HSE06 run on B₂C (P4/mmm) finished: calculated band gap = 2.26 eV
HSE06 run on BaHf₂O₆Yb (Pmc2₁) finished: calculated band gap = 2.38 eV
r²SCAN run on Bi₂O₃ (P4̄2₁c) finished: calculated band gap = 2.09 eV [lab value: band gap 2.58 eV (β, indirect)]
HSE06 run on AsRuS (Fdd2) finished: calculated band gap = 1.03 eV [lab value: AsRuS (arsenopyrite type, P21/c): optical gap 1.2 eV (298 K, approximate, diffuse reflectance)]
HSE06 run on KLuO₂ (R3̄m) finished: calculated band gap = 5.45 eV
r2SCAN+U run on NiV2F12 (R-3) finished: calculated band gap = 2.53 eV
HSE06 run on INTh (P4/nmm) finished: calculated band gap = 3.72 eV
r²SCAN run on AsNaPt (P2₁/c), without spin polarization finished: calculated band gap = 0.00 eV
r²SCAN run on Co₃MoSiTa (R3m) finished: calculated band gap = 0.00 eV
r2SCAN+rVV10 run on Cl₆CoCs₂Hg (I4/mmm) finished: calculated band gap = 1.27 eV
r2SCAN+rVV10 run on In₆MgPr (Fm3̄m) (remark: 4f levels left out) finished: calculated band gap = 0.00 eV
HSE06 run on LaLuO₃ (P3m1) finished: calculated band gap = 5.66 eV [lab value: LaLuO3 (perovskite, Pnma): optical gap 5.6 eV]
HSE06 run on CsLaO₂ (P3̄m1) finished: calculated band gap = 2.73 eV
HSE06 run on MoN₂ (P6₃/mmc) finished: calculated band gap = 1.58 eV
HSE06 run on H₅LiPdSr₂ (Pmmm) finished: calculated band gap = 0.00 eV
HSE06 run on ordered PbSe₀.₂₅S₀.₇₅ (R3̄m) finished: calculated band gap = 0.78 eV
r²SCAN run on Ca2UF7 (Immm) finished: calculated band gap = 1.37 eV
r2SCANh run on half-Heusler LiMgSb (F-43m) finished: calculated band gap = 1.71 eV
r²SCAN run on LiN₃Sn₂ (Cmc2₁) finished: calculated band gap = 1.28 eV
r²SCAN run on C₃Hf₂W (P3̄m1) finished: calculated band gap = 0.00 eV
HSE06 run on spinel Co₂S₄Zn finished: calculated band gap = 1.73 eV
r²SCAN run on FK₂O₃Ta (I4mm) finished: calculated band gap = 2.86 eV
r²SCAN run on BCa₃N₃ (P4/mmm) finished: calculated band gap = 0.89 eV
r2SCANh run on CMgN₂ (I4̄2d) finished: calculated band gap = 5.09 eV